crystal, space group, functional, density of states within about 0.4 eV of the Fermi energy [states/eV per atom]
Ca3Ni8In, R3m, r²SCAN, 0.810